Calculated properties

Q: What does r2SCAN+rVV10 give for the reaction Ta-N + H2 → Ta-H + H-N of one molecule with one Ta-N bond in amorphous phase of Ta3N5 (at one 2.2 Å bond picked for a low transition state and for a low product, with the attacked Ta bonded to 6 N, and the leaving N to 3 Ta at angles of 94° and 172° to the bond, at the transition state) (remark: a learned potential made the glass; the attacked bond doesn't fully break)?
A: The magnitude of the imaginary frequency with all other glass atoms fixed is 678 1/cm, the Ta···N separation of the attacked centre and the leaving atom is 2.32 angstrom, the Ta(attacked)–H(attacking, from the molecule) distance is 2.06 angstrom, the interatomic distance between the reacting molecule's attacking H and the migrating H is 0.91 angstrom and the N···H distance (leaving atom to transferred atom) is 1.50 angstrom.

Task: estimate the r2SCAN+rVV10 result for the reaction Al-O + NH3 → Al-NH2 + H-O of one molecule with one Al-O bond in amorphous phase of Al3O3N (at one 1.77 Å bond picked as typical, with the attacked Al bonded to 3 O and 1 N, and the leaving O to 3 Al at angles of 112° and 114° to the bond, at the transition state) (remark: a learned potential made the glass; other bonds change too; the attacked bond doesn't fully break; a higher saddle may lie on the way).
Answer: magnitude of the imaginary frequency with all other glass atoms fixed 701 1/cm, Al···O separation of the attacked centre and the leaving atom 1.89 angstrom, distance of the molecule's nitrogen atom from the attacked aluminum atom 1.98 angstrom, N(molecule)–H(transferred) distance 2.79 angstrom and O···H distance (leaving atom to transferred atom) 0.97 angstrom